Calculated properties

r²SCAN gives H_O (one H on an O site) in amorphous In-Ga-Zn oxide with In:Ga:Zn = 1:1:2 (charge 0, with H bonded to Zn at 1.61 Å, Zn at 2.21 Å, In at 2.34 Å, and 2.34 Å from the nearest O) (remark: a learned potential made the glass) a Bader charge on H of -0.44 e. r²SCAN gives amorphous indium gallium zinc oxide (In:Ga:Zn = 1:3:6 in atomic ratio) with interstitial hydrogen (charge 0, with H bonded to Zn at 1.71 Å, Zn at 1.72 Å, and 2.43 Å from the nearest O) (remark: a learned potential made the glass) a Bader charge on H of -0.20 e. r²SCAN gives an excess hydrogen atom in a-TaN (in one cell, at the highest saddle of the easiest endless path, with nearby atoms N 1.31, Ta 1.90, Ta 2.38 Å away) (remark: a learned potential made the glass) a H Bader charge of 0.01 e, an estimated partial volume per H atom of -1.2 Å3 and a max. host atom displacement (N moves most) of 0.22 angstrom. r²SCAN predicts that interstitial H in amorphous InGaZnO4 (cooled at 270 K/ps) (charge 0, with H bonded to Zn at 1.71 Å, Zn at 1.85 Å, and 2.50 Å from the nearest O) (remark: a learned potential made the glass) has a Bader charge on H of -0.22 e. r²SCAN gives the V_Ni–H complex in NiSi (nickel monosilicide) [Pnma] (H next to 1 Ni and 1 Si) a Bader charge on H of -0.40 e and a H Bader volume of 4.7 Å3. r²SCAN predicts that H_O (one H on an O site) in amorphous In-Ga-Zn oxide with In:Ga:Zn = 1:1:4 (charge 0, with H bonded to In at 1.78 Å, In at 2.12 Å, Zn at 2.19 Å, and 2.26 Å from the nearest O) (remark: a learned potential made the glass) has a Bader charge on H of -0.43 e. r²SCAN predicts that interstitial H in Mo3Al [Pm-3n] (another low site, H next to 4 Mo, 1.75 Å from the nearest ideal Mo site) has a Bader charge on H of -0.54 e and a H Bader volume of 3.5 Å3. r²SCAN predicts that H trapped at a vacancy of Mo in Mo3Si [Pm-3n] (H next to 3 Mo and 1 Si) has a Bader charge on H of -0.38 e and a H Bader volume of 4.4 Å3.